{"compound": "uncovered (111) face of iridium", "system": "surface Ir atom (bonded to 9 Ir, and to In of the adsorbate; level with the adsorbate-free surface's top heavy atom) beside intact adsorbed InCl3, adsorption density 0.98 nm⁻²", "method": "r²SCAN+rVV10", "remark": "at best metastable, as a reacted form is lower", "shortest Ir–Ir bond length [Å]": 2.68, "largest bond length d(Ir–Ir) [Å]": 2.77, "bond length between surface Ir and adsorbate In [Å]": 2.57}